At the r2SCAN level, TaFeB (10-10) (No. 189) (film 5.1 angstroms in thickness) shows a DOS within ~0.2 eV of EF of 0.508 states/eV per atom, a spin polarisation near the Fermi level of -0.95 % and a largest atomic spin magnetic moment of 2.525 μ_B.